Computed values

At the Stillinger-Weber (force field) level, Cd$_{4}$S$_{3}$Te in Pm, no. 6 shows a G$_{VRH}$ of 33.66 GPa, an E$_{VRH}$ of 84.12 GPa, a maximum phonon frequency at Γ (simulation cell) of 372.2 cm-1, a Poisson's ratio (Hill) of 0.250, an aggregate compressional wave velocity V$_{P}$ of 4.407 km/s and a shear sound speed (polycrystalline) of 2.545 km/s. According to HSE, Ir$_{2}$CoGa in P4/mmm, no. 123 (remark: not the ground state) has a calculated energy gap of 0.00 eV. At the GGA-PBEsol level, BaAuZn2 in R-3m (remark: without LO-TO splitting) shows a highest Γ-point phonon frequency of 165 cm-1. At the rev-vdW-DF2 level, AlBN$_{2}$ in Cm, no. 8 (-0.75% isotropic strain within the (001) plane) shows a strain energy per atom of 1.773 meV per atom and a mean in-plane stress σ$_{∥}$ (positive = tensile) of -4.030 GPa. According to EAM (force field), Ta2Co in I4/mcm (+2% biaxial strain in the (110) plane, other dimensions held) has a min. optical phonon freq. at Γ (imag. as negative) of 66.12 cm-1. At the GGA-PBEsol level, NbIrP in P-62m, no. 189 (at the lattice parameters of ZrIrP) (remark: doubtful) shows a ρ(300 K) of 177.7 μΩ·cm. At the PET-MAD-S 1.6 (machine-learned potential) level, Sc$_{3}$HfZr$_{2}$Ni$_{6}$ in C2/m, no. 12 (+2% biaxial strain parallel to (001), zero out-of-plane strain) shows a strain energy per atom of 10.58 meV per atom and a mean in-plane stress σ$_{∥}$ (positive = tensile) of 4.305 GPa. At the GGA-PBEsol level, MgBiO$_{3}$ in R-3, no. 148 shows a volume per atom of 13.5 Å3/atom. According to SOGGA, PtNiGeSi in Pmm2, no. 25 has a bulk modulus of 182 GPa. According to PET-OMAD-S (machine-learned potential), Pb$_{3}$Zn$_{2}$Te$_{5}$ in C2/m, no. 12 has a G$_{VRH}$ of 12.47 GPa, an E$_{VRH}$ of 33.93 GPa, a Poisson's ratio (Hill) of 0.361, an aggregate compressional wave velocity V$_{P}$ of 2.673 km/s, a shear sound speed (polycrystalline) of 1.248 km/s and a Debye temperature Θ$_{D}$ from the average sound velocity of 136.4 K. At the HSE level, Ag$_{3}$GeS$_{4}$ in I-42m, no. 121 (remark: without LO-TO splitting) shows a highest Γ-point phonon frequency of 369 cm-1. At the GGA-PBEsol level, Ga3P2As in P3m1 (-0.75% biaxial strain in the (0001) plane) shows an a-axis lattice constant of 3.867 angstrom, a unit-cell parameter c of 9.577 angstrom, a ρ of 4.634 g/cm³, a ⟨d$_{NN}$⟩ of 2.362 angstrom, a shortest As–neighbor distance in the first coordination shell of 2.400 angstrom and a longest As bond length in the first coordination shell of 2.443 angstrom. At the PET-OMAD-S (machine-learned potential) level, MgHg3Se4 in P-43m (remark: without LO-TO splitting) shows a highest Γ-point phonon frequency of 267 cm-1. According to HSE06+D3(BJ), Se2Cl in C2/m has a volume per atom of 24.5 Å3/atom. At the rVV10 level, Hf$_{2}$S$_{3}$Te in Pm, no. 6 (remark: without LO-TO splitting) shows a highest Γ-point phonon frequency of 306 cm-1. At the r²SCAN level, IrNiCu$_{2}$ in P4mm, no. 99 shows a ρ$_{ph}$(300 K) in the ab plane of 15.89 μΩ·cm, an e-ph resistivity at 300 K (I ∥ c) of 27.60 μΩ·cm, a λ of 0.380 and an electron mean free path λ (300 K) of 5.208 nm. At the r²SCAN level, Ag$_{4}$TiTe$_{4}$ in I-42m, no. 121 (-3% isotropic strain within the (110) plane) shows a min. optical phonon freq. at Γ (imag. as negative) of 24.37 cm-1, a one-third of the trace of the high-frequency dielectric tensor of 9.626 and a zero-frequency electronic refractive index (directional average) of 3.103. According to HSE, InGaNSb in Pm (remark: doubtful: it includes the strain energy of another functional's geometry) has a ΔE$_{f}$ of 0.10 eV per atom. At the r²SCAN+D3(BJ)+SOC level, Sb$_{3}$ScSe$_{2}$S$_{2}$Te$_{2}$ in Cm, no. 8 (remark: doubtful: it includes the strain energy of another functional's geometry) shows a ΔE$_{f}$ of -0.68 eV per atom. According to optB88-vdW, BaCuGa in P4/nmm, no. 129 (at the lattice parameters of BaPdGa) has a N(E) within ~0.2 eV of E$_{F}$ of 0.926 states/eV per atom. At the SCAN level, RbCrTeS in Cm, no. 8 (remark: doubtful: it includes the strain energy of another functional's geometry) shows a formation energy referenced to the R3m phases of RbCrS$_{2}$ and RbCrTe$_{2}$ of 65.75 meV per atom. At the HSE level, In3Te2S2 in C2/m shows a volume per atom of 26.6 Å3/atom. At the r²SCAN level, Sr$_{2}$Ga$_{2}$Al in Immm, no. 71 shows a ΔE$_{f}$ of -0.41 eV per atom. At the GGA-PBEsol level, Ba$_{3}$Lu$_{2}$O$_{6}$ in I4/mmm, no. 139 shows a Debye temperature Θ$_{D}$ from the average sound velocity of 302.5 K. At the GGA-PBEsol level, ZrTa$_{2}$TiSi$_{2}$ in Cm, no. 8 (remark: without LO-TO splitting) shows a highest Γ-point phonon frequency of 421 cm-1. At the r²SCAN level, WRu3Si4 in R3 (+2.25% shear strain between [11-20] and [1-100]) shows a ⟨d$_{NN}$⟩ of 2.390 angstrom, a shortest W–neighbor distance in the first coordination shell of 2.455 angstrom and a longest W bond length in the first coordination shell of 2.909 angstrom. At the TM level, Cu$_{3}$Si$_{2}$ in R-3m, no. 166 ([0001], [1-100] shear strain component = +1.12%) shows a N(E) within ~0.2 eV of E$_{F}$ of 0.267 states/eV per atom. According to B3LYP, NiAs-type BaO in P63/mmc (-2.4% uniaxial strain along [1-100]) has a calculated energy gap of 4.22 eV. When unstrained BaO (phase not stated) is measured, the band gap is 3.8 eV (123 to 303 K). According to HISS, Na$_{2}$HgSiS$_{4}$ in I-42m, no. 121 has a bulk modulus of 43 GPa. According to r²SCAN, CaZrGeO5 in C2/c (-0.8% biaxial strain in the (001) plane) has a min. optical phonon freq. at Γ (imag. as negative) of -43.57 cm-1, a one-third of the trace of the high-frequency dielectric tensor of 3.626 and a zero-frequency electronic refractive index (directional average) of 1.904. At the r²SCAN level, NbCoGa2 in P4/mmm (on the lattice of VCoGa2) shows a min. optical phonon freq. at Γ (imag. as negative) of 147.3 cm-1. According to GGA-PBEsol, MgYAl$_{4}$ in Immm, no. 71 has a ΔE$_{f}$ of -0.27 eV per atom.